Calculated properties

With r²SCAN+rVV10, we obtain for substitutional In on the Mg site (site 2 of 2) in Mg2ZnSn5O8 (space group Pmm2) (1 in 4) a substitutional energy of 2.57 eV. With r²SCAN+SOC, we obtain for Ag substituting for Mg (next to 3 Mg, 3 Pd and 1 Zn) in Mg6Pd2Zn (space group P-3m1) (1 in 24) (remark: doubtful: it includes the strain energy of another functional's geometry) a substitutional energy of -0.03 eV. Calculations on substitutional S on the O site (site 3 of 4) in BaGa4O7 (space group C2/c) (1 in 14) with SevenNet-l3i5 (machine-learned potential) yield a substitutional energy of 2.22 eV. Calculations on substitutional Pb on the Sn site (site 1 of 3) in Zn3Al2Sn3N8 (space group Pm) (1 in 6) with OFR2 (remark: doubtful: it includes the strain energy of another functional's geometry) yield a substitutional energy of 1.65 eV. With TM, we obtain for substitutional W on the Ti site in cubic strontium titanate (space group Pm-3m) (1 in 8) a substitutional energy of 3.97 eV. Calculations on substitutional Sn on the Sb site (site 4 of 5) in Ga3Al3PSb5 (space group Pmm2) (1 in 10) with GGA-PBEsol yield a substitutional energy of 0.76 eV. With HSE, we obtain for substitutional Cl on the Se site (next to 2 Cu and 2 Rh) in Cu2RhSe4 (space group P2/m) (1 in 16) a substitutional energy of -0.58 eV. Calculations on substitutional Be on the P site in Ag3PSe4 (space group Pmn2_1) (1 in 4) with r²SCAN yield a substitutional energy of 0.33 eV. With TM, we obtain for Co substituting for As in Cu3AsSe4 (space group I-42m) (1 in 4) (remark: doubtful: it includes the strain energy of another functional's geometry) a substitutional energy of 0.00 eV. With r²SCAN, we obtain for substitutional Si on the As site (next to 6 Hf) in Hf3ZrBi2As2 (space group P3m1) (1 in 8) a substitutional energy of 0.69 eV. With HSE, we obtain for substitutional Ag on the Zn site in BaCaZn (space group P4/nmm) (1 in 8) a substitutional energy of -0.09 eV. Calculations on substitutional F on the O site in La6Sn2NO (space group Fm-3m) (1 in 4) with LDA (remark: doubtful: it includes the strain energy of another functional's geometry) yield a substitutional energy of 0.82 eV. With LDA, we obtain for substitutional Li on the Ag site (12-fold site) in Sr2Pt5Ag5 (space group Pmmm) (1 in 10) (remark: doubtful: it includes the strain energy of another functional's geometry) a substitutional energy of -0.72 eV. With GGA-PBEsol, we obtain for Cu substituting for Ni in Ni3Si (space group Pm-3m) (1 in 24) a substitutional energy of 0.43 eV. With optB86b-vdW, we obtain for substitutional In on the Ga site (3-fold site) in Sr6Ga5N (space group R-3c) (1 in 10) (remark: doubtful: it includes the strain energy of another functional's geometry) a substitutional energy of 0.04 eV. Calculations on substitutional Pd on the Cu site in KNa2Cu3P2 (space group R-3m) (1 in 12) with MACE-MPA-0 (machine-learned potential) yield a substitutional energy of -0.48 eV.